BCl(a) → B(a) + Cl(a) dissociation step on the Ru(0001) facet
functional: RPBE//rev-vdW-DF2
remark: not checked against measurements
energy of reaction with all species adsorbed separately: -0.01 eV

chain-C6(ad) → CCCC(ad) + C2(ad) on the Al–Ni termination of NiAl(110), chain-C6: a chain of bare carbon atoms
functional: rev-vdW-DF2
remark: not checked against measurements
energy of reaction with all species adsorbed separately: 0.22 eV

process RhI3(g) + e⁻ → RhI2(g) + I⁺(g) + 2e⁻
functional: PBE0-D3(BJ)//ωB97X-D3(BJ)
remark: not checked against measurements; includes a large, rough spin-orbit shift; a ground state's spin is unsure
0 K thermochemical limit for the reaction: 11.91 eV

non-crystalline InGaZnO4, one H2 molecule
functional: transition-state theory on rev-vdW-DF2 on r²SCAN+rVV10 geometries
remark: not checked against measurements; a learned potential made the glass; for the intact gas, which may also react with the glass; uncertain by an order of magnitude or more; a real film may be far more permeable; in some cells a lower path may be missing, or the gas reacts beyond the saddle
lg P at 25 °C (permeability P in mol/(m·s·Pa), dilute permeant, median over 5 cells): -45.4
lg P at 200 °C (permeability P in mol/(m·s·Pa), dilute permeant, median over 5 cells): -33.7
lg P at 400 °C (permeability P in mol/(m·s·Pa), dilute permeant, median over 5 cells): -27.7

gaseous Sn(NEtMe)⁻, triplet, anion of: (ethylmethylamido)tin
functional: ωB97X-D3(BJ)
zero-point energy: 2.951 eV

cubic SrTiO3 (Pm-3m), Mo on Ti's site
functional: r²SCAN with HSE06 band edges + a polaron self-interaction correction
remark: a charge may not be stable
zero-phonon transition energy for hole capture by the q = +1 defect: 2.56 eV
d_FC (hole capture, initial charge state +1): 0.78 eV
average phonon energy for hole capture in charge state +1: 85 meV
lower bound on the electron–phonon coupling strength (Huang–Rhys S) for hole capture at defect charge +1: 9.2
crossing-point barrier for nonradiative multiphonon hole capture by the center in charge state +1: 1.02 eV
emission bandwidth at 300 K for hole capture by a center of charge +1: 0.63 eV

bare monoclinic HfO2(-111), reaction Hf* + 4 Hhfac(g) → Hf vacancy holding 4 H + Hf(hfac)4(g) at a top Hf atom (originally bonded to 6 O), 1.31 nm² cell
functional: r²SCAN+rVV10
remark: this method missed its lab check on which materials etch
ΔE_overall per atom removed: -3.21 eV

C14 Laves phase Na2Ba, cell and coordinates from the r²SCAN meta-GGA
functional: LAK + Boltzmann transport with a constant mean free path
remark: not checked against measurements; a lower, magnetic state may exist
relative resistivity change in a transverse magnetic field (orbital effect, averaged over three axes, B times mean free path of 100 T nm): 6.4 %
relative resistivity change in a transverse magnetic field (orbital effect, averaged over three axes, B times mean free path of 1000 T nm): 110 %
orbital Δρ_∥/ρ_0 averaged over three axes at Bℓ = 100 T·nm: 2.4 %
orbital Δρ_∥/ρ_0 averaged over three axes at Bℓ = 1000 T·nm: 24 %

the reaction CH3CH(O)CH2NCH2* → CH3CH(O)CH2NCH* + H* on Ni-terminated δ-Ni2Si(100) (axes b < a < c)
functional: harmonic transition-state theory on rev-vdW-DF2
remark: this method missed its lab check on barriers
log10(k_1/s⁻¹), forward step, T = 200 °C: 9.2
log10(k_1/s⁻¹), forward step, T = 300 °C: 9.8
log10(k_1/s⁻¹), forward step, T = 400 °C: 10.2
log10 k_b (s⁻¹ per site, unit coverages) at 300 °C: 9.7

TaPd2 (#71), (101) single crystal, transport along [010], fully diffuse surface scattering (p = 0)
functional: r²SCAN + a Boltzmann size-effect model
remark: not checked against measurements; its bulk resistivity comes from a calculation that missed its lab check
295 K resistivity of a square nanowire, 5 nm × 5 nm cross-section: 29.6 μΩ-cm
295 K resistivity of a square nanowire, 10 nm × 10 nm cross-section: 20.9 μΩ-cm
295 K resistivity of a square nanowire, 20 nm × 20 nm cross-section: 16.5 μΩ-cm

In-Ga-Zn oxide (amorphous, 1:2:1 metal atomic ratio), O atom (neighbours Ga at 1.81 Å (which has 4 O), Zn at 1.95 Å (4 O), In at 2.28 Å (4 O); 3.19 Å from the defect) at an O vacancy (charge 0; the missing O was bonded to 1 In and 2 Ga; nearest metals Ga at 1.4 Å, In at 1.7 Å, Ga at 2.9 Å, Zn at 3.3 Å and Ga at 3.4 Å)
functional: LAK ΔSCF on r²SCAN geometries
remark: not checked against measurements; a learned potential made the glass
O 1s BE shift vs. mean O BE of the defect-free film: -0.86 eV

baddeleyite-type hafnium oxide, Zr-for-Hf substitution, charge -1, spin 1/2, about C1 symmetry, nucleus: Hf with 7 O at 2.05 to 2.25 Å, 5.77 Å from the atom with the most spin
functional: r²SCAN on HSE06 geometries
remark: hardly checked against measurements for such a metal; the orbital term is left out, and may be large; the isotropic part lacks core polarization
isotropic component of the ¹⁷⁷Hf hyperfine tensor: 8.43 MHz
axial part (A∥ − A_iso)/2 of the ¹⁷⁷Hf hyperfine tensor: -0.25 MHz

cobalt monosilicide (CoSi) (#198), P interstitial
functional: RPBE
remark: not checked against measurements; a host atom left its site as it relaxed; may not be converged with the cell's size
formation energy relative to the most stable P site in the extreme Co-rich limit, where a native defect has zero formation energy: 6.55 eV
formation energy relative to the most stable P site in the extreme Si-rich limit, where a native defect has zero formation energy: 4.83 eV
relative formation energy of P (most stable site = 0) at chemical potentials midway between the two limits: 5.69 eV

W + Os system (two neutral atoms in free space), unrestricted formalism, lowest electronic state obtained
functional: scalar-relativistic r²SCAN
mean-square total spin ⟨S²⟩ at a distance of 1.6 Å: 2.01
mean-square total spin ⟨S²⟩ at a distance of 1.8 Å: 2.02
mean-square total spin ⟨S²⟩ at a distance of 2 Å: 2.56

reaction [RuCl2(CO)3]2(g) + 10 SiH3Cl(g) → Ru2Si3(s) + 7 SiCl2(g) + 6 CO(g) + 15 H2(g)
functional: ωB97M-V with measured sublimation enthalpies and rev-vdW-DF2's formation energy of the solid
remark: this method missed its lab check
298 K reaction enthalpy: 6.64 eV

elementary step MoI4(ads) + H(ads) → MoI3(ads) + HI(ads) on the Si-terminated (110) surface of Mo3Si
functional: rev-vdW-DF2
remark: the barrier may be too low, as DFT didn't follow the whole path
d_TS(Mo-I), breaking bond: 4.53 angstrom
I-H bond length in the transition state (forming bond): 1.65 angstrom
rigid-slab imaginary frequency at the first-order saddle point, given as a positive number: 152 1/cm
net QTAIM charge on the adsorbate in the transition state: -0.51 e
ZPE difference between transition state and initial state: -0.07 eV

P42/nmc-phase Hf0.5Zr0.5O2 whose cation sites are 9.38% Sr and whose O sites are 4.69% vacant, the vacancies compensating the dopant, zero stress, one Zr15Hf14Sr3O61 special quasirandom structure (SQS)
functional: r²SCAN+rVV10
remark: not checked against measurements; the tetragonal cell is distorted, and is tetragonal only on average; nearer to cubic than to tetragonal
shortest pseudocubic lattice parameter: 5.123 angstrom
intermediate edge length of the pseudocubic cell: 5.132 angstrom
length of the longest pseudocubic cell edge: 5.142 angstrom

gaseous PtBr2(CO), name: dibromo(carbonyl)platinum
functional: r²SCAN-D4//ωB97X-D3(BJ)
remark: not checked against measurements
ionisation energy (vertical): 9.12 eV
ionization energy (adiabatic): 9.12 eV
electron affinity at the fixed neutral geometry: 2.50 eV
adiabatic electron affinity: 3.19 eV
anion VDE: 3.57 eV

c-boron arsenide, O-for-As substitution, O relaxes away from the ideal site, net defect charge +1, phonon scattering by carriers not included
functional: r²SCAN + T-matrix and Boltzmann transport
remark: this method missed its lab check on dopants that give free carriers
critical defect concentration for a 10% drop in κ_L at 300 K: 3e+17 cm⁻³
critical defect concentration for a 50% drop in κ_L at 300 K: 3e+18 cm⁻³

CH2C_ads on molybdenum (321)
functional: rev-vdW-DF2
net adsorbate charge (Bader partitioning of the electron density): -1.23 e
work function shift on adsorption at 1 adsorbate per 1.11 nm²: -0.07 eV
wavenumber of the stiffest harmonic adsorbate mode: 2746 1/cm

reaction TaNF* → TaN* + F* on N-terminated ε-TaN(10-11)
functional: RPBE//rev-vdW-DF2
forward barrier E_a,fwd, referenced to the adsorbed reactant: 1.01 eV

Gd- and Nb-codoped o-HfO2 (Pca2₁), Gd at 6.25% and Nb at 6.25% of the cation sublattice, cell relaxed to zero stress, single Hf28Gd2Nb2O64 SQS, all units switched together via the tetragonal structure
functional: r²SCAN+rVV10
remark: not checked against measurements; probably an upper bound
switching barrier E_b: 62.6 meV per formula unit

vacant W site in free-standing monolayer 2H-WSe2
functional: r²SCAN+rVV10 + spin-orbit coupling
remark: such values missed their lab check
transition level ε(1+/0) measured from the VBM: -0.26 eV
transition level ε(1+/0) measured down from the CBM: 1.67 eV
position of the +1/0 defect transition level relative to E_vac: -5.34 eV
transition level ε(0/1-) measured from the VBM: 0.70 eV
transition level ε(0/1-) measured down from the CBM: 0.71 eV
position of the 0/-1 defect transition level relative to E_vac: -4.38 eV

monolayer SnTe in the SnS structure, optimized from a polar starting geometry
functional: PBEsol
remark: not checked against measurements; it has no polar well
VB edge position relative to E_vac on the upper side: -3.985 eV
CBM energy referenced to the top-surface vacuum level: -3.439 eV

oxygen vacancy in amorphous In–Ga–Zn–O (In:Ga:Zn = 2:1:3), 162-atom cell, configuration 6, Fermi energy at the conduction band edge, ½O2 reference
functional: DD-PBE0
remark: a learned potential made the glass; not checked against measurements
site-minimum formation energy, charge +2: 2.35 eV
site-minimum formation energy, charge 0: 2.55 eV

the aqueous cleavage of the Si-O bond of Si(OH)3-OZr(OH)3 (a cluster model of a silicate of Zr) by HF2⁻, 3 further explicit waters, etchant at 1 mol/L, associative path
functional: LC-ωPBE-D3(BJ)/SMD//B3LYP-D4
remark: this method missed its lab check; includes the metal's uptake of water; the metal may hold too few waters; forms with a further bridge, which can be much lower, were left out
relative Gibbs energy of the pre-reactive complex (25 °C, separated reactants as zero): -41.5 kJ/mol
G_rel of the 1st TS (forming Si–F bond, 25 °C, zero at separated reactants): -4.7 kJ/mol
Gibbs free energy of the first intermediate (adduct) relative to the separated reactants at 25 °C: -11.4 kJ/mol
free energy of the hydrogen-transfer transition state TS2 with respect to the isolated reactants at 25 °C: 9.1 kJ/mol
Gibbs free energy change from the separated reactants to the second intermediate, an adduct, at 25 °C: -12.7 kJ/mol
free energy of the third transition state (Si-O bond breaking) with respect to the isolated reactants at 25 °C: -8.1 kJ/mol

In-Ga-Zn oxide (amorphous, 5:1:6 metal atomic ratio), O atom (bonded to 1 In, 1 Ga and 2 Zn; 3.51 Å from the defect) at interstitial H (charge -1; as H on metal; nearest metals Ga at 1.6 Å, Ga at 2.4 Å, Zn at 2.4 Å, Zn at 2.9 Å and In at 3.2 Å)
functional: LAK on r²SCAN geometries
remark: such values missed their lab check; a learned potential made the glass; usually not the lowest form at this charge
C_Q (e²qQ/h) of ¹⁷O: 1.55 MHz

4-layer stack of H-MoTe2 in AbA BaB AcA CaC stacking, stacking sequence read from the bottom up, capital letters denote anions
functional: rev-vdW-DF2 with spin-orbit coupling
remark: not checked against measurements
ΔV (electrostatic potential averaged over atomic sites, layer 2 − layer 1, counted from the bottom): 6.5 mV
ΔV (electrostatic potential averaged over atomic sites, layer 3 − layer 2, counted from the bottom): -55.2 mV
ΔV (electrostatic potential averaged over atomic sites, layer 4 − layer 3, counted from the bottom): -10.1 mV

anatase TiO2 (I41/amd), interstitial Co
functional: r2SCAN
r_min(Co–O), charge state q = +3: 1.86 angstrom
r_min(Co–O), charge state q = +2: 1.94 angstrom
r_min(Co–O), charge state q = +1: 2.02 angstrom

amorphous Al2O3 bearing 7.2 OH groups per square nanometer, C atom (bonded to 2 H, and to O and Al of the surface) of intact adsorbed CH2, surface coverage 0.90 nm⁻²
functional: r²SCAN on r²SCAN+rVV10 geometries
remark: one small patch, and a learned potential made the glass; the surface is metastable, as it has a lower form; at best metastable, as a reacted form is lower; a bond of the surface opens
ground-state q_Bader(C): -0.17 e
Bader charge on core-ionised C, counting the hole's positive charge: -0.77 e
number of electrons gained by the adsorbate on core-hole formation from Bader analysis, which overestimates the charge transfer: 0.62

near-interface Si dangling bond (back bonds: 2 N, 1 O) in Si2N2O on Si(001), 3.5 Å into the amorphous Si2N2O from interface 1, total charge 0, reaction: Si• + H2 → Si-H + H
functional: HISS
remark: one path at one site in one model; not checked against measurements
energy of the initial state with respect to the neutral dangling bond plus free H2: 0.62 eV
apparent activation energy relative to the separated neutral dangling bond and gas-phase H2: 0.86 eV
ΔE_FS vs. DB⁰ + H2(g): 0.71 eV
E(separated products) − E(separated reactants): 0.36 eV

cubic indium phosphide (#216), Ba-for-In substitution
functional: HSE06
remark: a charge may not be stable; not checked against measurements
transition level ε(0/1-) measured from the VBM: 0.59 eV
transition level ε(0/1-) measured down from the CBM: 0.83 eV